First-principles data

| Crystal | Symmetry | System | Functional | Result |
|---|---|---|---|---|
| SrCa8Pd6 | R-3 | (11-20) surface, 8.6 Å film | PBEsol | electronic density of states near the Fermi level (within about 0.2 eV) 0.345 states/eV per atom |
| (10-10) hexagonal BaCu2Si surface | P63/mmc, #194 | d_slab = 10.7 Å | HSE06 | electronic density of states near the Fermi level (within about 0.2 eV) 0.239 states/eV per atom |
| monoclinic NbVS5 | P21/m, #11 | freestanding sheet, 1 ML | r²SCAN+D3(BJ)-ATM | electronic density of states near the Fermi level (within about 0.2 eV) 0.361 states/eV per atom |
| rhombohedral CaC6 | - | - | v2-sregTM | electronic density of states near the Fermi level (within about 0.2 eV) 0.208 states/eV per atom |
| (110) tetragonal TiMo2 surface | I4/mmm, #139 | d_slab = 6.6 Å | PBEsol | electronic density of states near the Fermi level (within about 0.2 eV) 1.187 states/eV per atom |
| tetragonal Mg4Sc3Ag | P4/mmm, #123 | - | PBEsol | electronic density of states near the Fermi level (within about 0.2 eV) 0.931 states/eV per atom; isotropic shear modulus μ (Hill approximation) 27.44 GPa; E_VRH 70.50 GPa; elastic tensor component C11 73.46 GPa; elastic tensor component C12 44.55 GPa; elastic tensor component C13 48.80 GPa |
| tetragonal NiBi4 | P4/nbm, #125 | - | optB86b-vdW | electronic density of states near the Fermi level (within about 0.2 eV) 0.486 states/eV per atom |
| (101) tetragonal CaPt2GaSn surface | P4/nmm, #129 | d_slab = 7.9 Å | PBEsol | electronic density of states near the Fermi level (within about 0.2 eV) 0.473 states/eV per atom |